Calculated properties

W2Se3Te (space group Pm), sheet, 2 layers by DFT-LDA => N(E) within ~0.2 eV of EF 0.170 states/eV per atom
TaNbSn (space group I4mm) by DFT (PBEsol) => atomic volume 19 A^3/atom
Hf2ZrSeTe5 (space group P3m1), Nb substituting for Hf (next to 6 Te), 1 in 8 by r2SCAN+D3(BJ) => N(E) within ~0.4 eV of EF 0.259 states/eV per atom
ordered Sc4.5In1.5N (space group P-3m1), Zn atom occupying an In lattice site (site 2 of 2), 1 in 6 by DFT-LDA => N(E) within ~0.4 eV of EF 0.773 states/eV per atom
VGeO4 (space group I-4), neutral missing Ge atom, 30-atom cell by HSE06 hybrid DFT => calculated ε(lowest unoccupied) − ε(highest occupied) 3.031 eV, total spin magnetic moment of the cell 1 μ_B, largest atomic spin magnetic moment 0.800 μ_B
Zr6RuIn2 (space group P-62m) by r2SCAN meta-GGA => atomic volume 22 A^3/atom
W3MoS6Te2 (space group P-6m2), neutral antisite Te on the W sublattice (next to 6 S), 36-atom cell, from the pure elements by GAM (remark: doubtful: it includes the strain energy of another functional's geometry) => defect formation enthalpy ΔHf 4.8 eV
Fe3Sn (space group P63/mmc), Ga substituting for Fe, 1 in 18 by DFT (PBEsol) => lattice parameter along the a axis 5.395 angstrom, c lattice constant 4.253 angstrom, mean dopant–neighbour distance over the 12 closest atoms 2.700 angstrom, per-atom volume change ΔV/V0 1.502 %
Ti8CN4 (space group R-3m), neutral missing N atom (site 1 of 2), 26-atom cell by DFT (PBEsol) => N(E) within ~0.4 eV of EF 0.641 states/eV per atom
NbW4Mo(100) slab (space group C2/m), 3.9 Å film by HSE06 hybrid DFT => WF 4.3 eV
Ir2CoPt(110) slab (space group P4mm), 7.6 Å film by vdW-DF-C09 (remark: doubtful: it includes the strain energy of another functional's geometry) => surface energy 3.5 J m⁻²
Ta9MoNb2C6 (space group Cm), close pair by HISS => N(E) within ~0.4 eV of EF 0.254 states/eV per atom
tetragonal SrHfO3 (space group I4/mcm) by DFT (PBEsol) => atomic volume 13 A^3/atom
ordered Cu4Si0.5Ge0.5 (space group P4/m) by PET-OMAD-S (machine-learned potential) => formation enthalpy -0.1 eV/atom
SrAu2AgGe (space group Imm2), (100) surface, 8.8 Å film by v2-sregTM => WF 3.8 eV
SnGe2(001) slab (space group Cmcm), 3.4 Å film, hydrogen-capped by r2SCAN meta-GGA => ionization potential 4.4 eV